Simulation summary

With r2SCAN, we obtain for a (10-1)-oriented Ta<sub>5</sub>NbC<sub>6</sub> surface [C2/m, monoclinic] a workfunction of 3.57 eV.
Calculations on the (20-3) surface of RuSi2 [C2/m] with r2SCAN yield a workfunction of 4.37 eV.
Calculations on the (10-14) surface of Lu2ZrN3 [P63/mmc] with r2SCAN yield a workfunction of 3.41 eV.
Calculations on a (112)-oriented TiCoGa<sub>5</sub> surface [P4/mmm, tetragonal] (NM calculation) with r2SCAN yield a workfunction of 4.62 eV.
Calculations on the (310) surface of RaTaO3 [Pm-3m] with r2SCAN yield a workfunction of 2.05 eV.
Calculations on a (011)-oriented Ag<sub>3</sub>As<sub>2</sub>O<sub>7</sub> surface [Pnma, orthorhombic] with r2SCAN yield a workfunction of 6.64 eV.
Calculations on a (103)-oriented C11b TaNi<sub>2</sub> surface (NM calculation) with PBEsol yield a workfunction of 4.69 eV.
With r2SCAN, we obtain for the (061) surface of HfAsN [Cmcm] a workfunction of 5.07 eV.
Calculations on a (10-11)-oriented Ba<sub>2</sub>Pd<sub>6</sub>Si surface [R-3m, rhombohedral] with r2SCAN yield a workfunction of 3.18 eV.
Calculations on a (01-13)-oriented SrZr<sub>2</sub>N<sub>3</sub> surface [P-3m1, trigonal] with r2SCAN yield a workfunction of 2.45 eV.
With r2SCAN, we obtain for a (100)-oriented LiSc<sub>3</sub>O<sub>4</sub> surface [I4/mmm, tetragonal] a workfunction of 2.54 eV.
Calculations on a (100)-oriented CuV<sub>4</sub>S<sub>8</sub> surface [F-43m, cubic] with r2SCAN yield a workfunction of 5.46 eV.
With r2SCAN, we obtain for a (0001)-oriented Nb<sub>3</sub>Al<sub>2</sub>C<sub>2</sub> surface [P-6m2, hexagonal] a workfunction of 4.18 eV.
Calculations on the (331) surface of Y2Ir [Fm-3m] with r2SCAN yield a workfunction of 2.87 eV.
With r2SCAN, we obtain for a (0001)-oriented Hf<sub>9</sub>Ta<sub>7</sub>N<sub>24</sub> surface [R-3, rhombohedral] a workfunction of 5.60 eV.
With r2SCAN, we obtain for the (010) surface of Ta2BN [Cmcm] a workfunction of 2.73 eV.
With r2SCAN, we obtain for a (10-17)-oriented Li<sub>3</sub>Rh<sub>3</sub>Pd<sub>2</sub>In<sub>2</sub> surface [R-3m, rhombohedral] a workfunction of 4.09 eV.
Calculations on a (2-21)-oriented ScTi<sub>5</sub>N<sub>4</sub> surface [P-1, triclinic] with PBEsol yield a workfunction of 3.25 eV.
Calculations on the (111) surface of Sc2ZrTaOs4 [P4/mmm] with r2SCAN yield a workfunction of 3.95 eV.
With r2SCAN, we obtain for a (0001)-oriented Hf<sub>3</sub>Pb<sub>2</sub>C<sub>2</sub> surface [P-3m1, trigonal] a workfunction of 4.82 eV.
With r2SCAN, we obtain for a (20-1)-oriented CaNiGe surface [P2<sub>1</sub>/c, monoclinic] (NM calculation) a workfunction of 3.02 eV.
With r2SCAN, we obtain for a (100)-oriented HfRuIrIn surface [F-43m, cubic] a workfunction of 3.74 eV.
With r2SCAN, we obtain for a (11-2)-oriented Ti<sub>2</sub>Ir<sub>3</sub>Al surface [C2/m, monoclinic] a workfunction of 4.61 eV.
Calculations on a (0001)-oriented Zr<sub>3</sub>B<sub>4</sub>Bi<sub>2</sub> surface [P-6m2, hexagonal] with r2SCAN yield a workfunction of 4.02 eV.